Relaxed structures from a DFT study of Ru substituting for Al at the coincidence interface of Al-terminated θ-CuAl2(001) with Ta-terminated WC-type TaN(0001)

They can include metastable forms and reference structures, such as a clean host or a free molecule. Learned potentials proposed many of the starting structures, and made any amorphous part.

A slab (Al61Cu31N45RuTa60), relaxed in r2SCAN with the first 48 atoms held:
198
Lattice="6.0007 6.0007 0 -12.0015 6.0007 0 0 0 35.52" pbc="T T F"
N 1.68 2.054 13.746
N -9.531 5.256 13.701
N -1.928 5.659 13.749
N 5.671 6.046 13.747
N -4.745 6.469 13.737
N -7.523 7.259 13.728
N -5.535 9.249 13.729
N -1.137 2.862 13.8
N -3.934 3.651 13.75
N 3.668 4.057 13.757
N -6.737 4.447 13.77
N 0.883 4.844 13.791
N 2.879 6.842 13.792
N 0.071 7.654 13.776
N -2.721 8.462 13.771
Ta -2.366 4.076 15.233
Ta -5.137 4.861 15.187
Ta -7.973 5.676 15.172
Ta -0.339 6.023 15.22
Ta -10.721 6.429 15.155
Ta -3.154 6.846 15.186
Ta 1.687 8.048 15.224
Ta -8.712 8.436 15.191
Ta -3.969 9.682 15.174
Ta -6.727 10.421 15.196
Ta -1.525 1.22 15.271
Ta 0.488 3.234 15.269
Ta 2.478 5.23 15.32
Ta -5.948 7.657 15.251
Ta -1.124 8.832 15.311
Cu -6.841 4.748 17.242
Cu -3.059 8.53 17.239
Cu -9.945 7.494 17.337
Cu -5.804 11.642 17.342
Cu -2.603 2.602 17.419
Cu -0.912 4.29 17.423
Al -4.739 3.614 17.632
Al -9.335 5.018 17.601
Al -1.927 6.425 17.613
Al -4.758 6.456 17.589
Al 0.818 6.852 17.598
Al -8.035 9.699 17.561
Al -7.471 7.071 17.698
Al -5.394 9.16 17.7
Al -0.283 1.967 17.804
Al 1.44 4.119 17.8
Al 3.557 6.237 17.795
Al -1.16 8.836 18.72
Ta -1.534 1.257 6.513
Ta 0.467 3.257 6.513
Ta -2.331 4.054 6.514
Ta -5.13 4.853 6.507
Ta 2.467 5.257 6.514
Ta -7.932 5.655 6.5
Ta -0.33 6.055 6.515
Ta -10.735 6.457 6.503
Ta -3.13 6.854 6.507
Ta -5.932 7.655 6.5
Ta 1.67 8.055 6.515
Ta -8.734 8.458 6.503
Ta -1.129 8.854 6.508
Ta -3.931 9.655 6.5
Ta -6.734 10.458 6.504
N 1.665 2.059 7.98
N -1.133 2.856 7.989
N -3.932 3.654 7.987
N 3.666 4.058 7.981
N -6.732 4.454 7.979
N 0.868 4.856 7.99
N -9.534 5.257 7.973
N -1.931 5.655 7.987
N 5.665 6.058 7.98
N -4.732 6.455 7.978
N 2.867 6.856 7.99
N -7.534 7.257 7.973
N 0.069 7.655 7.988
N -2.731 8.455 7.979
N -5.534 9.257 7.973
Ta -1.528 1.251 9.416
Ta 0.472 3.252 9.415
Ta -2.326 4.049 9.414
Ta -5.126 4.849 9.405
Ta 2.473 5.251 9.417
Ta -7.927 5.65 9.395
Ta -0.326 6.05 9.416
Ta -10.729 6.452 9.398
Ta -3.125 6.85 9.405
Ta -5.927 7.65 9.397
Ta 1.674 8.05 9.416
Ta -8.729 8.452 9.401
Ta -1.125 8.849 9.409
Ta -3.927 9.65 9.396
Ta -6.729 10.452 9.401
N -9.531 5.253 10.846
N 1.668 2.058 10.859
N -1.13 2.853 10.879
N -3.93 3.651 10.87
N 3.667 4.057 10.863
N -6.73 4.449 10.861
N 0.871 4.853 10.88
N -1.928 5.653 10.87
N 5.666 6.056 10.86
N -4.731 6.454 10.858
N 2.871 6.853 10.88
N -7.53 7.255 10.851
N 0.07 7.653 10.875
N -2.726 8.453 10.861
N -5.531 9.254 10.851
Ta -1.528 1.252 12.337
Ta 0.471 3.251 12.336
Ta -2.327 4.05 12.325
Ta -5.129 4.849 12.31
Ta 2.473 5.251 12.34
Ta -7.926 5.649 12.295
Ta -0.324 6.051 12.329
Ta -10.73 6.453 12.293
Ta -3.126 6.852 12.31
Ta -5.928 7.652 12.303
Ta 1.673 8.048 12.329
Ta -8.728 8.453 12.305
Ta -1.126 8.85 12.333
Ta -3.925 9.65 12.295
Ta -6.73 10.452 12.305
Cu -3.779 1.979 19.337
Cu -9.17 8.393 19.334
Cu -6.73 10.854 19.318
Cu -0.327 5.449 19.354
Cu -6.334 5.277 19.455
Cu -3.559 8.014 19.453
Al -2.279 3.943 19.841
Al -10.626 6.294 19.881
Al -1.498 1.149 20.382
Al 0.53 3.172 20.398
Al -8.669 4.355 20.626
Al -5.524 3.154 20.715
Al 3.412 4.261 20.714
Al -4.24 5.958 20.673
Al 1.568 6.088 20.681
Al -7.407 7.221 20.675
Al -1.457 7.211 20.739
Al -5.474 9.164 20.653
Cu -3.455 2.194 21.691
Cu -0.536 5.127 21.725
Cu -9.527 8.077 21.681
Cu -6.43 11.228 21.671
Cu -6.513 5.185 21.832
Cu -3.478 8.209 21.831
Al 0.423 1.238 22.841
Al -1.465 3.158 22.93
Al 1.503 4.153 22.902
Al -4.392 4.259 22.851
Al -2.541 6.143 22.936
Al 3.451 6.129 22.878
Al 0.482 7.145 22.917
Al -7.501 9.142 22.904
Al -8.567 6.082 23.011
Al -5.527 7.268 22.96
Al -1.422 9.11 22.985
Al -4.502 10.17 23.078
Cu -3.526 2.214 24.063
Cu -9.547 8.127 24.133
Cu -6.566 11.226 24.114
Cu -6.353 5.22 24.227
Cu -0.525 5.189 24.226
Cu -3.505 8.172 24.309
Cu -5.992 8.935 24.888
Al 0.477 3.119 25.212
Al 1.697 5.82 25.23
Al -10.492 6.073 25.173
Al -1.544 1.153 25.269
Al -8.365 4.226 25.255
Al -7.635 7.088 25.436
Al -0.183 7.976 25.431
Al 3.659 3.945 25.489
Al -4.442 4.217 25.481
Al -2.319 6.321 25.548
Cu -2.019 3.619 25.58
Al -4.906 6.963 25.985
Cu -3.801 1.94 26.392
Cu -4.315 9.611 26.564
Cu -6.471 5.137 26.693
Cu -6.405 11.232 26.674
Cu -9.606 7.94 26.754
Al -0.782 4.787 27.327
Ru -3.446 5.309 27.531
Al -6.553 8.862 27.473
Al -0.064 1.878 27.588
Al 1.815 4.141 27.55
Al 3.621 6.198 27.713
Al -10.29 5.747 27.857
Al -1.493 7.265 27.947
Al -5.301 3.321 27.975
Al 1.032 6.633 28.042
Al -2.197 9.9 27.98
Al -2.491 2.952 28.229
Al -7.879 6.704 28.232
Al -3.96 7.871 28.403
Al -5.526 5.894 28.989

A slab (Al61Cu31N45RuTa60), relaxed in r2SCAN with the first 48 atoms held:
198
Lattice="6.0007 6.0007 0 -12.0015 6.0007 0 0 0 35.52" pbc="T T F"
N 1.68 2.054 13.746
N -9.531 5.256 13.701
N -1.928 5.659 13.749
N 5.671 6.046 13.747
N -4.745 6.469 13.737
N -7.523 7.259 13.728
N -5.535 9.249 13.729
N -1.137 2.862 13.8
N -3.934 3.651 13.75
N 3.668 4.057 13.757
N -6.737 4.447 13.77
N 0.883 4.844 13.791
N 2.879 6.842 13.792
N 0.071 7.654 13.776
N -2.721 8.462 13.771
Ta -2.366 4.076 15.233
Ta -5.137 4.861 15.187
Ta -7.973 5.676 15.172
Ta -0.339 6.023 15.22
Ta -10.721 6.429 15.155
Ta -3.154 6.846 15.186
Ta 1.687 8.048 15.224
Ta -8.712 8.436 15.191
Ta -3.969 9.682 15.174
Ta -6.727 10.421 15.196
Ta -1.525 1.22 15.271
Ta 0.488 3.234 15.269
Ta 2.478 5.23 15.32
Ta -5.948 7.657 15.251
Ta -1.124 8.832 15.311
Cu -6.841 4.748 17.242
Cu -3.059 8.53 17.239
Cu -9.945 7.494 17.337
Cu -5.804 11.642 17.342
Cu -2.603 2.602 17.419
Cu -0.912 4.29 17.423
Al -4.739 3.614 17.632
Al -9.335 5.018 17.601
Al -1.927 6.425 17.613
Al -4.758 6.456 17.589
Al 0.818 6.852 17.598
Al -8.035 9.699 17.561
Al -7.471 7.071 17.698
Al -5.394 9.16 17.7
Al -0.283 1.967 17.804
Al 1.44 4.119 17.8
Al 3.557 6.237 17.795
Al -1.16 8.836 18.72
Ta -1.534 1.257 6.513
Ta 0.467 3.257 6.513
Ta -2.331 4.054 6.514
Ta -5.13 4.853 6.507
Ta 2.467 5.257 6.514
Ta -7.932 5.655 6.5
Ta -0.331 6.055 6.515
Ta -10.735 6.458 6.503
Ta -3.13 6.854 6.507
Ta -5.932 7.655 6.5
Ta 1.669 8.055 6.515
Ta -8.735 8.458 6.504
Ta -1.129 8.854 6.508
Ta -3.931 9.655 6.5
Ta -6.734 10.458 6.504
N 1.665 2.059 7.98
N -1.133 2.856 7.989
N -3.932 3.654 7.987
N 3.665 4.059 7.981
N -6.732 4.454 7.979
N 0.868 4.856 7.99
N -9.534 5.257 7.973
N -1.931 5.655 7.987
N 5.665 6.059 7.98
N -4.732 6.455 7.978
N 2.867 6.856 7.99
N -7.534 7.257 7.973
N 0.069 7.655 7.988
N -2.731 8.455 7.979
N -5.534 9.258 7.973
Ta -1.528 1.251 9.416
Ta 0.472 3.252 9.415
Ta -2.326 4.05 9.414
Ta -5.126 4.849 9.405
Ta 2.473 5.251 9.417
Ta -7.927 5.65 9.396
Ta -0.326 6.05 9.416
Ta -10.729 6.452 9.399
Ta -3.126 6.85 9.405
Ta -5.927 7.651 9.397
Ta 1.674 8.05 9.416
Ta -8.729 8.452 9.401
Ta -1.125 8.849 9.409
Ta -3.927 9.65 9.396
Ta -6.729 10.452 9.401
N -9.531 5.253 10.846
N 1.668 2.058 10.859
N -1.131 2.853 10.879
N -3.93 3.651 10.87
N 3.667 4.057 10.863
N -6.73 4.449 10.861
N 0.871 4.853 10.88
N -1.928 5.653 10.87
N 5.666 6.056 10.86
N -4.731 6.454 10.858
N 2.871 6.853 10.88
N -7.53 7.255 10.851
N 0.07 7.653 10.875
N -2.726 8.454 10.861
N -5.532 9.254 10.851
Ta -1.529 1.252 12.337
Ta 0.471 3.251 12.336
Ta -2.327 4.05 12.325
Ta -5.129 4.849 12.31
Ta 2.473 5.251 12.34
Ta -7.926 5.649 12.294
Ta -0.324 6.051 12.329
Ta -10.73 6.453 12.293
Ta -3.126 6.853 12.31
Ta -5.928 7.652 12.303
Ta 1.673 8.048 12.33
Ta -8.728 8.453 12.305
Ta -1.126 8.85 12.333
Ta -3.925 9.65 12.295
Ta -6.73 10.452 12.306
Cu -3.77 1.996 19.339
Cu -0.324 5.458 19.343
Cu -9.155 8.383 19.337
Cu -6.729 10.844 19.321
Cu -3.569 7.981 19.44
Cu -6.33 5.242 19.464
Al -2.27 3.944 19.897
Al -10.616 6.281 19.889
Al -1.497 1.135 20.393
Al 0.537 3.155 20.392
Al -5.479 9.131 20.641
Al -2.676 10.322 20.623
Al -5.525 3.129 20.73
Al 3.411 4.256 20.724
Al -4.272 5.944 20.683
Al 1.586 6.094 20.664
Al -7.42 7.181 20.679
Al -1.473 7.212 20.73
Cu -3.453 2.17 21.718
Cu -0.521 5.124 21.684
Cu -9.523 8.084 21.69
Cu -6.417 11.197 21.663
Cu -6.521 5.152 21.841
Cu -3.506 8.182 21.828
Al 0.422 1.241 22.807
Al -1.472 3.121 22.864
Al -4.39 4.202 22.877
Al 1.529 4.166 22.881
Al -2.565 6.112 22.885
Al 3.486 6.141 22.908
Al 0.485 7.179 22.881
Al -7.489 9.15 22.925
Al -8.581 6.085 22.997
Al -5.574 7.248 22.968
Al -1.473 9.069 23.026
Al -4.496 10.144 23.088
Cu -0.497 5.203 24.077
Cu -9.55 8.19 24.143
Cu -6.533 11.226 24.094
Cu -3.59 2.126 24.182
Cu -6.411 5.158 24.227
Cu -3.55 8.116 24.327
Cu -5.941 8.923 24.927
Al -10.521 6.205 25.123
Al -1.439 1.208 25.276
Al 0.421 3.157 25.261
Cu -2.107 3.79 25.315
Al 1.835 5.792 25.268
Al -2.544 10.232 25.264
Al -7.642 7.016 25.382
Al 3.714 3.905 25.505
Al -4.534 4.105 25.512
Al -2.35 6.35 25.489
Al 0.048 7.744 25.543
Al -4.96 6.811 26.06
Cu -6.519 4.979 26.641
Cu -6.188 10.978 26.604
Cu -3.393 2.125 26.691
Ru -0.348 5.334 26.675
Cu -4.231 9.099 26.761
Cu -9.35 7.872 26.895
Al 1.662 3.997 27.529
Al 3.763 5.849 27.54
Al -6.65 8.725 27.451
Al 0.32 1.216 27.57
Al -1.191 3.136 27.602
Al -3.016 4.968 27.62
Al -9.904 5.372 27.591
Al -2.049 9.583 27.938
Al 1.332 6.569 28.045
Al -5.28 3.144 28.081
Al -1.221 7.091 28.185
Al -7.686 6.499 28.297
Al -3.797 7.493 28.554
Al -5.393 5.529 29.028

A slab (Al61Cu31N45RuTa60), relaxed in r2SCAN with the first 48 atoms held:
198
Lattice="6.0007 6.0007 0 -12.0015 6.0007 0 0 0 35.52" pbc="T T F"
N 1.68 2.054 13.746
N -9.531 5.256 13.701
N -1.928 5.659 13.749
N 5.671 6.046 13.747
N -4.745 6.469 13.737
N -7.523 7.259 13.728
N -5.535 9.249 13.729
N -1.137 2.862 13.8
N -3.934 3.651 13.75
N 3.668 4.057 13.757
N -6.737 4.447 13.77
N 0.883 4.844 13.791
N 2.879 6.842 13.792
N 0.071 7.654 13.776
N -2.721 8.462 13.771
Ta -2.366 4.076 15.233
Ta -5.137 4.861 15.187
Ta -7.973 5.676 15.172
Ta -0.339 6.023 15.22
Ta -10.721 6.429 15.155
Ta -3.154 6.846 15.186
Ta 1.687 8.048 15.224
Ta -8.712 8.436 15.191
Ta -3.969 9.682 15.174
Ta -6.727 10.421 15.196
Ta -1.525 1.22 15.271
Ta 0.488 3.234 15.269
Ta 2.478 5.23 15.32
Ta -5.948 7.657 15.251
Ta -1.124 8.832 15.311
Cu -6.841 4.748 17.242
Cu -3.059 8.53 17.239
Cu -9.945 7.494 17.337
Cu -5.804 11.642 17.342
Cu -2.603 2.602 17.419
Cu -0.912 4.29 17.423
Al -4.739 3.614 17.632
Al -9.335 5.018 17.601
Al -1.927 6.425 17.613
Al -4.758 6.456 17.589
Al 0.818 6.852 17.598
Al -8.035 9.699 17.561
Al -7.471 7.071 17.698
Al -5.394 9.16 17.7
Al -0.283 1.967 17.804
Al 1.44 4.119 17.8
Al 3.557 6.237 17.795
Al -1.16 8.836 18.72
Ta -1.534 1.256 6.513
Ta 0.467 3.257 6.513
Ta -2.331 4.054 6.514
Ta -5.13 4.853 6.507
Ta 2.467 5.257 6.514
Ta -7.932 5.655 6.5
Ta -0.33 6.055 6.515
Ta -10.735 6.457 6.503
Ta -3.13 6.854 6.507
Ta -5.932 7.655 6.5
Ta 1.67 8.055 6.515
Ta -8.734 8.458 6.504
Ta -1.129 8.854 6.508
Ta -3.931 9.655 6.5
Ta -6.734 10.458 6.504
N 1.665 2.059 7.98
N -1.133 2.856 7.989
N -3.932 3.654 7.987
N 3.666 4.058 7.981
N -6.732 4.454 7.979
N 0.868 4.856 7.99
N -9.534 5.257 7.973
N -1.931 5.655 7.987
N 5.665 6.058 7.98
N -4.732 6.455 7.978
N 2.867 6.856 7.99
N -7.534 7.257 7.973
N 0.069 7.655 7.988
N -2.731 8.455 7.979
N -5.534 9.257 7.973
Ta -1.528 1.251 9.416
Ta 0.472 3.252 9.415
Ta -2.326 4.049 9.414
Ta -5.126 4.849 9.405
Ta 2.473 5.251 9.417
Ta -7.927 5.65 9.396
Ta -0.326 6.05 9.416
Ta -10.729 6.452 9.398
Ta -3.125 6.85 9.405
Ta -5.927 7.65 9.397
Ta 1.674 8.05 9.416
Ta -8.729 8.452 9.401
Ta -1.125 8.849 9.409
Ta -3.927 9.65 9.396
Ta -6.729 10.452 9.401
N -9.531 5.253 10.846
N 1.668 2.058 10.859
N -1.13 2.853 10.878
N -3.93 3.651 10.87
N 3.667 4.057 10.863
N -6.73 4.449 10.861
N 0.871 4.853 10.88
N -1.928 5.653 10.87
N 5.666 6.056 10.86
N -4.731 6.454 10.858
N 2.871 6.853 10.88
N -7.53 7.255 10.851
N 0.071 7.653 10.875
N -2.726 8.453 10.861
N -5.531 9.254 10.851
Ta -1.529 1.252 12.337
Ta 0.471 3.251 12.336
Ta -2.327 4.05 12.325
Ta -5.129 4.849 12.31
Ta 2.473 5.251 12.34
Ta -7.926 5.649 12.295
Ta -0.324 6.051 12.329
Ta -10.73 6.453 12.293
Ta -3.126 6.852 12.31
Ta -5.928 7.651 12.303
Ta 1.673 8.048 12.329
Ta -8.728 8.453 12.304
Ta -1.126 8.85 12.333
Ta -3.925 9.65 12.295
Ta -6.73 10.452 12.305
Cu -3.763 1.954 19.338
Cu -9.147 8.387 19.329
Cu -6.733 10.844 19.299
Cu -6.298 5.256 19.447
Cu -0.327 5.422 19.375
Cu -3.535 8.018 19.456
Al -2.301 3.948 19.924
Al -10.621 6.3 19.879
Al -1.483 1.146 20.365
Al 0.553 3.169 20.404
Al -8.653 4.366 20.626
Al -5.465 9.144 20.626
Al -5.508 3.124 20.707
Al 3.41 4.271 20.706
Al -4.265 6.005 20.697
Al 1.544 6.102 20.729
Al -7.355 7.202 20.66
Al -1.459 7.186 20.751
Cu -6.411 11.225 21.622
Cu -3.434 2.186 21.695
Cu -9.478 8.083 21.672
Cu -0.533 5.115 21.769
Cu -6.468 5.17 21.823
Cu -3.488 8.187 21.837
Al 0.48 1.217 22.795
Al -4.345 4.217 22.818
Al 3.47 6.126 22.85
Al -7.408 9.091 22.846
Al -1.442 3.118 22.941
Al 1.542 4.164 22.904
Al -1.432 9.107 22.949
Al -8.491 6.098 22.983
Al -2.535 6.157 23.027
Al 0.447 7.145 23.005
Al -4.459 10.245 22.986
Al -5.43 7.164 23.142
Cu -6.534 11.2 24.043
Cu -3.536 2.206 24.088
Cu -9.452 8.117 24.116
Cu -6.264 5.083 24.222
Cu -0.557 5.178 24.299
Cu -3.512 8.323 24.269
Cu -5.94 8.982 24.858
Al 0.538 3.04 25.137
Al -1.503 1.075 25.197
Al -8.366 4.32 25.205
Al -10.51 6.085 25.171
Al 1.657 5.954 25.276
Al 3.646 3.996 25.436
Al -7.421 7.061 25.397
Al -0.054 8.618 25.423
Al -4.098 4.566 25.488
Cu -1.87 3.445 25.563
Al -2.186 6.83 25.637
Ru -4.711 6.914 26.14
Cu -3.775 2.093 26.442
Cu -4.259 9.683 26.491
Cu -6.448 5.058 26.634
Cu -9.597 7.947 26.649
Cu -6.418 11.136 26.619
Al -0.601 5.021 26.928
Al -6.37 8.695 27.395
Al -0.045 1.851 27.508
Al 1.843 4.138 27.522
Al 3.655 6.182 27.619
Al -3.177 5.605 27.939
Al -10.393 5.723 27.883
Al -2.167 10.079 27.959
Al -2.304 3.105 28.114
Al -5.157 3.497 28.079
Al 1.18 6.676 28.107
Al -8.024 6.777 28.146
Al -1.241 7.525 28.12
Al -3.853 8.069 28.344
Al -5.636 6.197 28.787

A slab (Al61Cu31N45RuTa60), relaxed in r2SCAN with the first 48 atoms held:
198
Lattice="6.0007 6.0007 0 -12.0015 6.0007 0 0 0 35.52" pbc="T T F"
N 1.68 2.054 13.746
N -9.531 5.256 13.701
N -1.928 5.659 13.749
N 5.671 6.046 13.747
N -4.745 6.469 13.737
N -7.523 7.259 13.728
N -5.535 9.249 13.729
N -1.137 2.862 13.8
N -3.934 3.651 13.75
N 3.668 4.057 13.757
N -6.737 4.447 13.77
N 0.883 4.844 13.791
N 2.879 6.842 13.792
N 0.071 7.654 13.776
N -2.721 8.462 13.771
Ta -2.366 4.076 15.233
Ta -5.137 4.861 15.187
Ta -7.973 5.676 15.172
Ta -0.339 6.023 15.22
Ta -10.721 6.429 15.155
Ta -3.154 6.846 15.186
Ta 1.687 8.048 15.224
Ta -8.712 8.436 15.191
Ta -3.969 9.682 15.174
Ta -6.727 10.421 15.196
Ta -1.525 1.22 15.271
Ta 0.488 3.234 15.269
Ta 2.478 5.23 15.32
Ta -5.948 7.657 15.251
Ta -1.124 8.832 15.311
Cu -6.841 4.748 17.242
Cu -3.059 8.53 17.239
Cu -9.945 7.494 17.337
Cu -5.804 11.642 17.342
Cu -2.603 2.602 17.419
Cu -0.912 4.29 17.423
Al -4.739 3.614 17.632
Al -9.335 5.018 17.601
Al -1.927 6.425 17.613
Al -4.758 6.456 17.589
Al 0.818 6.852 17.598
Al -8.035 9.699 17.561
Al -7.471 7.071 17.698
Al -5.394 9.16 17.7
Al -0.283 1.967 17.804
Al 1.44 4.119 17.8
Al 3.557 6.237 17.795
Al -1.16 8.836 18.72
Ta -1.534 1.256 6.513
Ta 0.467 3.257 6.513
Ta -2.331 4.054 6.514
Ta -5.13 4.853 6.507
Ta 2.467 5.257 6.514
Ta -7.932 5.655 6.5
Ta -0.331 6.055 6.515
Ta -10.735 6.457 6.503
Ta -3.13 6.853 6.507
Ta -5.932 7.655 6.5
Ta 1.67 8.055 6.515
Ta -8.734 8.458 6.503
Ta -1.129 8.854 6.508
Ta -3.931 9.655 6.5
Ta -6.734 10.458 6.504
N 1.665 2.058 7.98
N -1.133 2.856 7.989
N -3.932 3.654 7.987
N 3.666 4.058 7.981
N -6.732 4.454 7.979
N 0.868 4.856 7.99
N -9.534 5.257 7.973
N -1.931 5.655 7.987
N 5.665 6.058 7.98
N -4.731 6.455 7.978
N 2.868 6.856 7.99
N -7.534 7.257 7.973
N 0.069 7.655 7.988
N -2.731 8.455 7.979
N -5.534 9.257 7.973
Ta -1.528 1.251 9.416
Ta 0.472 3.251 9.415
Ta -2.326 4.049 9.414
Ta -5.126 4.849 9.405
Ta 2.473 5.251 9.417
Ta -7.927 5.65 9.395
Ta -0.326 6.05 9.416
Ta -10.729 6.452 9.398
Ta -3.125 6.849 9.405
Ta -5.927 7.65 9.397
Ta 1.674 8.049 9.416
Ta -8.729 8.452 9.401
Ta -1.125 8.849 9.409
Ta -3.926 9.65 9.396
Ta -6.729 10.452 9.401
N -9.531 5.253 10.846
N 1.668 2.058 10.859
N -1.13 2.853 10.879
N -3.93 3.651 10.87
N 3.667 4.057 10.863
N -6.73 4.449 10.861
N 0.871 4.853 10.88
N -1.928 5.653 10.87
N 5.666 6.056 10.86
N -4.731 6.454 10.858
N 2.871 6.853 10.88
N -7.53 7.255 10.851
N 0.07 7.653 10.875
N -2.726 8.453 10.861
N -5.531 9.253 10.851
Ta -1.528 1.252 12.337
Ta 0.471 3.251 12.336
Ta -2.327 4.05 12.325
Ta -5.129 4.849 12.31
Ta 2.473 5.251 12.339
Ta -7.926 5.649 12.294
Ta -0.324 6.051 12.329
Ta -10.73 6.453 12.293
Ta -3.126 6.852 12.31
Ta -5.928 7.651 12.303
Ta 1.673 8.048 12.329
Ta -8.728 8.453 12.304
Ta -1.126 8.85 12.333
Ta -3.925 9.649 12.295
Ta -6.73 10.452 12.305
Cu -3.761 1.97 19.349
Cu -9.18 8.414 19.33
Cu -6.739 10.857 19.32
Cu -6.301 5.265 19.43
Cu -0.315 5.436 19.379
Cu -3.556 7.986 19.433
Al -2.285 3.951 19.871
Al -10.629 6.307 19.879
Al -1.502 1.16 20.396
Al 0.525 3.189 20.413
Al -7.431 7.21 20.641
Al -5.47 9.167 20.626
Al -2.677 10.329 20.576
Al -5.498 3.143 20.711
Al 3.395 4.282 20.728
Al -4.232 5.934 20.669
Al 1.568 6.112 20.729
Al -1.443 7.204 20.741
Cu -3.444 2.206 21.746
Cu -9.545 8.101 21.672
Cu -6.437 11.231 21.666
Cu -0.502 5.147 21.788
Cu -6.52 5.171 21.769
Cu -3.496 8.193 21.795
Al 0.406 1.262 22.836
Al -5.598 7.293 22.839
Al -4.396 4.241 22.88
Al -8.613 6.085 22.912
Al -2.529 6.14 22.925
Al 3.474 6.181 22.918
Al 0.5 7.21 22.95
Al -7.52 9.186 22.927
Al -1.471 3.179 22.981
Al 1.517 4.177 22.965
Al -1.466 9.116 22.958
Al -4.516 10.188 23.044
Cu -6.447 5.152 24.131
Cu -9.536 8.171 24.116
Cu -6.579 11.246 24.129
Cu -3.573 2.216 24.223
Cu -0.443 5.264 24.285
Cu -3.487 8.177 24.27
Cu -5.875 9.003 24.838
Al -10.56 6.154 25.148
Al -2.533 10.24 25.236
Al -1.426 1.248 25.282
Al 1.924 5.865 25.346
Al -7.713 7.02 25.28
Al 0.597 3.06 25.432
Cu -1.999 3.756 25.499
Al -5.09 6.768 25.464
Al 3.803 3.833 25.594
Al -4.507 4.178 25.559
Al -2.493 6.313 25.574
Al -0.009 7.742 25.565
Cu -6.637 5.119 26.598
Cu -3.458 2.133 26.773
Al -0.415 5.189 26.815
Cu -9.383 7.961 26.843
Cu -6.16 10.701 26.806
Al -4.235 8.894 26.97
Ru -6.473 7.916 27.239
Cu -9.711 5.322 27.258
Al 3.755 6.037 27.612
Al 0.513 0.927 27.665
Al -1.192 2.767 27.817
Al 1.661 4.032 27.849
Al -2.927 4.71 27.843
Al -5.498 3.322 27.922
Al -1.589 7.346 27.877
Al -5.007 6.218 28.184
Al 1.119 6.733 28.198
Al -2.077 9.86 28.304
Al -7.973 6.495 28.411
Al -7.838 9.521 28.403
